formula  system  theory  remark  kB T² d ln k_des/dT for molecular desorption at 250 °C [eV]  log10 of the molecular desorption rate constant in s⁻¹ at 150 °C  log10 of the molecular desorption rate constant in s⁻¹ at 250 °C  log10 of the molecular desorption rate constant in s⁻¹ at 350 °C
amorphous SiO₂ film surface with an areal OH density of 4.1/nm²  tricarbonyl(cycloheptatriene)molybdenum adsorbed on a full inhibitor layer of butylphosphonic acid (bound by BuPO3H2 + OH* → PC4H10O3* + H2O; 3.4 per nm²), less one molecule per cell,, 1.45 nm² of surface per supercell  transition-state theory on optB88-vdW//r2SCAN+rVV10  not checked against measurements; one patch of a glass that a learned potential made; the slab has a lower form; with estimated vibrations  0.91  7.0  9.1  10.5